Calculated properties

[optB88-vdW on rev-vdW-DF2 geometries] pristine (110) facet of Nb, ordered monolayer of the amine C12H27N (R-NH2 → RNH2*, R = dodecyl), 4.34 molecules per square nanometre, with 1 in the computational cell (remark: this kind of calculation missed its lab check; such changes were mostly too negative; noisy by about 0.05 eV): work function difference (coated minus uncoated) = -2.62 eV
[rev-vdW-DF2] bare RuAl(110), ordered monolayer of the phosphonic acid C8H19O3P (R-PO(OH)2 → RPO3H* + ½ H2, R = octyl), 3.99 molecules per nm², 1 per cell (remark: this kind of calculation missed its lab check; r2SCAN+rVV10's magnetism here may be an artefact; such changes were mostly too negative): work function difference (coated minus uncoated) = -1.06 eV
[r2SCAN+rVV10 on rev-vdW-DF2 geometries] uncovered (110) surface of GeO2 with the rutile structure, ordered monolayer of the amine C8H19N (R-NH2 → RNH2*, R = octyl), 2.8 molecules per square nanometre, with 1 in the computational cell (remark: this kind of calculation missed its lab check; sensitive to the slab's thickness; such changes were mostly too negative): ΔΦ (vacuum level shift, no band bending) = -2.84 eV
[rev-vdW-DF2] hydroxylated rutile SnO2(110), with 4.7 terminal OH and 4.7 bridging OH per nm², ordered monolayer of the silanetriol C12H28O3Si (O-H* + R-Si(OH)3 → O-Si(OH)2R* + H2O, R = dodecyl), 4.66 molecules per nm², 2 per cell (remark: this kind of calculation missed its lab check; sensitive to the slab's thickness; such changes were mostly too negative; the silanes aren't cross-linked; includes a rearrangement of the surface): ΔΦ (vacuum level shift, no band bending) = 0.08 eV
[rev-vdW-DF2] pristine (111) facet of Ir, ordered monolayer of the thiol C2H6S (R-SH → RS* + ½ H2, R = ethyl), 3.93 molecules per square nanometre, with 1 in the computational cell (remark: this kind of calculation missed its lab check; such changes were mostly too negative): work function difference (coated minus uncoated) = -1.99 eV
[BEEF-vdW on rev-vdW-DF2 geometries] pristine (111) facet of Al, ordered monolayer of the phosphonic acid C6H2F5O3P (R-PO(OH)2 → RPO3H* + ½ H2, R = pentafluorophenyl), 3.63 molecules per square nanometre, with 2 in the computational cell (remark: this kind of calculation missed its lab check; such changes were mostly too negative; a thicker slab binds a little more weakly): work function difference (coated minus uncoated) = -0.13 eV
[optB88-vdW on rev-vdW-DF2 geometries] clean (10-10) facet of GaN, ordered monolayer of the phosphonic acid C6H2F5O3P (R-PO(OH)2 → RPO3H* + H*, R = pentafluorophenyl, H* on a surface anion), 3.04 molecules per square nanometre, with 1 in the computational cell (remark: this kind of calculation missed its lab check; such changes were mostly too negative; protons moved, so the layer isn't quite the equation's product): ΔΦ (vacuum level shift, no band bending) = 1.98 eV
[rev-vdW-DF2] bare α-Al2O3(0001) slab, ordered monolayer of the phosphonic acid C6H2F5O3P (R-PO(OH)2 → RPO3H* + H*, R = pentafluorophenyl, H* on a surface anion), 2.56 molecules per square nanometre, with 1 in the computational cell (remark: this kind of calculation missed its lab check; such changes were mostly too negative; protons moved, so the layer isn't quite the equation's product; includes a rearrangement of the surface): ΔΦ (vacuum level shift, no band bending) = 1.16 eV
[optB88-vdW on rev-vdW-DF2 geometries] pristine (0001) facet of Co, ordered monolayer of the thiol C11H22S (R-SH → RS* + ½ H2, R = undec-10-enyl), 5.44 molecules per square nanometre, with 2 in the computational cell (remark: this kind of calculation missed its lab check; such changes were mostly too negative; noisy by about 0.05 eV): work function difference (coated minus uncoated) = -1.32 eV
[rev-vdW-DF2] β-Si3N4(0001) with 6.0 OH and 6.0 NH per nm², ordered monolayer of the silanetriol C7H10O3Si (O-H* + R-Si(OH)3 → O-Si(OH)2R* + H2O, R = benzyl), 4 molecules per nm², 2 per cell (remark: this kind of calculation missed its lab check; such changes were mostly too negative; the silanes aren't cross-linked): ΔΦ (vacuum level shift, no band bending) = -1.18 eV
[optB88-vdW on rev-vdW-DF2 geometries] pristine (10-10) surface of wurtzite ZnO, ordered monolayer of the sulfonic acid C4H10O3S (R-SO3H → RSO3* + H*, R = butyl, H* on a surface anion), 2.98 molecules per square nanometre, with 1 in the computational cell (remark: this kind of calculation missed its lab check; such changes were mostly too negative): ΔΦ (vacuum level shift, no band bending) = 0.28 eV
[r2SCAN+rVV10 on rev-vdW-DF2 geometries] bare monoclinic HfO2(001), ordered monolayer of the sulfonic acid C6H6O3S (R-SO3H → RSO3* + H*, R = phenyl, H* on a surface anion), 2.53 molecules per nm², 2 per cell (remark: this kind of calculation missed its lab check; such changes were mostly too negative; the surface may rebuild to a lower form; includes a rearrangement of the surface): ΔΦ (vacuum level shift, no band bending) = -0.88 eV
[rev-vdW-DF2] clean (110) facet of RuO2, ordered monolayer of the amine C8H19N (R-NH2 → RNH2*, R = octyl), 3.4 molecules per square nanometre, with 2 in the computational cell (remark: this kind of calculation missed its lab check; r2SCAN+rVV10's magnetism here may be an artefact; such changes were mostly too negative; without spin, though the layer may be magnetic): work function difference (coated minus uncoated) = -1.90 eV
[BEEF-vdW on rev-vdW-DF2 geometries] pristine (111) facet of Au, ordered monolayer of the amine C12H27N (R-NH2 → RNH2*, R = dodecyl), 4.58 molecules per square nanometre, with 1 in the computational cell (remark: this kind of calculation missed its lab check; such changes were mostly too negative; without the herringbone reconstruction): work function difference (coated minus uncoated) = -2.67 eV
[BEEF-vdW on rev-vdW-DF2 geometries] clean (100) facet of TiN, ordered monolayer of the phosphonic acid C11H23O3P (R-PO(OH)2 → RPO3H* + ½ H2, R = undec-10-enyl), 3.2 molecules per square nanometre, with 2 in the computational cell (remark: this kind of calculation missed its lab check; such changes were mostly too negative): work function difference (coated minus uncoated) = 0.68 eV
[rev-vdW-DF2] pristine (110) facet of Mo, ordered monolayer of the phosphonic acid C11H26NO3P (R-PO(OH)2 → RPO3H* + ½ H2, R = 11-aminoundecyl), 4.09 molecules per square nanometre, with 2 in the computational cell (remark: this kind of calculation missed its lab check; such changes were mostly too negative): work function difference (coated minus uncoated) = -2.91 eV
[optB88-vdW on rev-vdW-DF2 geometries] pristine (111) facet of Ag, ordered monolayer of the phosphonic acid C11H23O3P (R-PO(OH)2 → RPO3H* + ½ H2, R = undec-10-enyl), 4.63 molecules per square nanometre, with 1 in the computational cell (remark: this kind of calculation missed its lab check; such changes were mostly too negative; noisy by about 0.05 eV): work function difference (coated minus uncoated) = -0.43 eV
[optB88-vdW on rev-vdW-DF2 geometries] pristine (111) facet of Rh, ordered monolayer of the alcohol C12H26O (R-OH → RO* + ½ H2, R = dodecyl), 4.6 molecules per square nanometre, with 2 in the computational cell (remark: this kind of calculation missed its lab check; such changes were mostly too negative; noisy by about 0.05 eV): work function difference (coated minus uncoated) = -1.80 eV
[rev-vdW-DF2] hydroxylated monoclinic-phase ZrO2 (-111), bridging OH density 4.5 per nm², ordered monolayer of the silanetriol C6H8O3Si (O-H* + R-Si(OH)3 → O-Si(OH)2R* + H2O, R = phenyl), 2.25 molecules per square nanometre, with 1 in the computational cell (remark: this kind of calculation missed its lab check; such changes were mostly too negative; the silanes aren't cross-linked; protons moved, so the layer isn't quite the equation's product; includes a rearrangement of the surface): ΔΦ (vacuum level shift, no band bending) = -0.62 eV
[BEEF-vdW on rev-vdW-DF2 geometries] clean (100) facet of MgO, ordered monolayer of the alcohol C4H10O (R-OH → RO* + H*, R = butyl, H* on a surface anion), 3.79 molecules per square nanometre, with 1 in the computational cell (remark: this kind of calculation missed its lab check; such changes were mostly too negative; protons moved, so the layer isn't quite the equation's product): ΔΦ (vacuum level shift, no band bending) = -0.36 eV
[r2SCAN+rVV10 on rev-vdW-DF2 geometries] pristine (111) facet of Ni, ordered monolayer of the phosphonic acid C11H26NO3P (R-PO(OH)2 → RPO3H* + ½ H2, R = 11-aminoundecyl), 4.81 molecules per square nanometre, with 1 in the computational cell (remark: this kind of calculation missed its lab check; such changes were mostly too negative): work function difference (coated minus uncoated) = -1.80 eV
[r2SCAN+rVV10 on rev-vdW-DF2 geometries] bare NiAl(110), ordered monolayer of the thiol C12H26S (R-SH → RS* + ½ H2, R = dodecyl), 4.33 molecules per nm², 1 per cell (remark: this kind of calculation missed its lab check; such changes were mostly too negative): work function difference (coated minus uncoated) = -1.41 eV
[optB88-vdW on rev-vdW-DF2 geometries] bare anatase TiO2(101), ordered monolayer of the carboxylic acid C13H23F3O2 (R-COOH → RCOO* + H*, R = 12,12,12-trifluorododecyl, H* on a surface anion), 2.58 molecules per nm², 1 per cell (remark: this kind of calculation missed its lab check; such changes were mostly too negative): ΔΦ (vacuum level shift, no band bending) = -0.90 eV
[optB88-vdW on rev-vdW-DF2 geometries] bare CoSi2(111), ending in a Si-Co-Si trilayer, ordered monolayer of the phosphonic acid C8H19O3P (R-PO(OH)2 → RPO3H* + ½ H2, R = octyl), 3.28 molecules per square nanometre, with 2 in the computational cell (remark: this kind of calculation missed its lab check; such changes were mostly too negative; noisy by about 0.05 eV; includes a rearrangement of the surface): work function difference (coated minus uncoated) = -2.32 eV
[optB88-vdW on rev-vdW-DF2 geometries] H/Ge(111) (1 ML, on-top sites), ordered monolayer of the alkene C6H12 (Ge-H* + R-CH=CH2 → Ge-CH2CH2R*, R = butyl), 3.61 molecules per square nanometre, with 1 in the computational cell (remark: this kind of calculation missed its lab check; such changes were mostly too negative): ΔΦ (vacuum level shift, no band bending) = -0.71 eV
[rev-vdW-DF2] pristine (100) facet of Cu, ordered monolayer of the sulfonic acid C6H6O3S (R-SO3H → RSO3* + ½ H2, R = phenyl), 4.51 molecules per square nanometre, with 2 in the computational cell (remark: this kind of calculation missed its lab check; such changes were mostly too negative): work function difference (coated minus uncoated) = -1.97 eV
[BEEF-vdW on rev-vdW-DF2 geometries] bare tetragonal SrTiO3(001), TiO2-ended, ordered monolayer of the sulfonic acid C18H38O3S (R-SO3H → RSO3* + H*, R = octadecyl, H* on a surface anion), 3.3 molecules per square nanometre, with 1 in the computational cell (remark: this kind of calculation missed its lab check; such changes were mostly too negative): ΔΦ (vacuum level shift, no band bending) = -1.07 eV
[rev-vdW-DF2] hexagonal La2O3, clean (0001) surface, ordered monolayer of C6H6O (R-OH → RO* + H*, R = phenyl, H* on a surface anion), 2.99 molecules per square nanometre, with 2 in the computational cell (remark: this kind of calculation missed its lab check; such changes were mostly too negative; includes a rearrangement of the surface): ΔΦ (vacuum level shift, no band bending) = -0.54 eV
[r2SCAN+rVV10 on rev-vdW-DF2 geometries] pristine (0001) facet of Ru, ordered monolayer of the phosphonic acid C6H2F5O3P (R-PO(OH)2 → RPO3H* + ½ H2, R = pentafluorophenyl), 3.17 molecules per square nanometre, with 2 in the computational cell (remark: this kind of calculation missed its lab check; such changes were mostly too negative): work function difference (coated minus uncoated) = -0.83 eV
[rev-vdW-DF2] clean (100) facet of ZrN, ordered monolayer of the thiol C8H18S (R-SH → RS* + ½ H2, R = octyl), 4.77 molecules per square nanometre, with 1 in the computational cell (remark: this kind of calculation missed its lab check; such changes were mostly too negative): work function difference (coated minus uncoated) = 0.88 eV